Computed values

PBE gives the (11-20) facet of ordered GaAs₀.₅Sb₀.₅ (space group #156) (8.4-Å-thick slab) a CBM depth below vacuum of 3.84 eV.
PBE+D4 gives the (11-20) facet of GaBP₂ (space group #156) (5.2-Å-thick slab) a CBM depth below vacuum of 5.26 eV.
rev-vdW-DF2 predicts that a nanosheet of ZrPtS₂Se₂ (space group #6) (thickness of 2 layers) (remark: doubtful) has a CBM depth below vacuum of 5.61 eV.
PBE+D3(BJ) gives a nanosheet of ordered Cd₀.₅Zn₀.₅Cl₂ (space group #12) (thickness of 3 layers) a CBM depth below vacuum of 3.96 eV.
PBEsol gives the (001) facet of high-temperature clinoenstatite (magnesium metasilicate) (4.9-Å-thick slab) a CBM depth below vacuum of 2.40 eV.
r2SCAN+rVV10 predicts that a nanosheet of antimony trisulfide (space group #12) (thickness of 2 layers) has a CBM depth below vacuum of 4.79 eV.
HSE06+D3(BJ) gives the (11-20) facet of delafossite copper indium oxide (space group #166) (6.7-Å-thick slab) a CBM depth below vacuum of 3.97 eV.
PBEsol predicts that a (101)-oriented slab of bismuth oxytelluride (~8 Å thick, indexed on the ordered crystal's axes, outermost Bi replaced by As) has a CBM depth below vacuum of 4.60 eV.